When a surface Ru atom (bonded to 9 Ru, and to Pt of the adsorbate; level with the adsorbate-free surface's top heavy atom; one of 3 alike) beside intact adsorbed Pt(MeCp)Me3 on bare Ru(0001) (coverage 0.99 per nm²) is calculated with PBEsol ΔSCF on r2SCAN+rVV10 geometries (remark: its lab check passed, but had no case like this; partly dissociated, with a bond stretched by over 18%; at best metastable, as a reacted form is lower), the BE(Ru 3d5/2) relative to the Fermi edge with single-line experimental calibration is 279.74 eV and the ΔE_B(Ru 3d5/2) relative to the substrate line is -0.25 eV.